formula	space group	case	functional	remark	substitution energy [eV]
RuBa₃NaO₆	R3̄c	K_Ba defect, 1 in 12	HSE	not the ground state; doubtful: it includes the strain energy of another functional's geometry	4.3
VTa₄HfC₄	P2/m	S_C defect (next to 2 Hf, 3 Ta and 1 V), 1 in 16	r²SCAN	-	1.3
GeSi3	P-4m2	P substituting for Ge (site 1 of 2), 1 in 12	GGA-PBEsol	doubtful	0.1
Ti₄C₂GeSn	P6̄m2	In_Sn defect, 1 in 4	HSE	-	-0.1
D022 TaAl3	I4/mmm	Pb substituting for Al (site 1 of 2), 1 in 27	optB88-vdW	doubtful: it includes the strain energy of another functional's geometry	2.8
NiPdSr₂As₄	Pm	Cd_Pd defect, 1 in 4	BLYP	doubtful: it includes the strain energy of another functional's geometry	0.9
Mo₂WTaC₄	P3m1	B_C defect (next to 3 Ta and 3 W), 1 in 16	PET-OMat-S (machine-learned potential)	-	0.9
Ag₂YSr₂	P4/mbm	Cd_Ag defect, 1 in 12	PET-OMAD-S (machine-learned potential)	-	0.0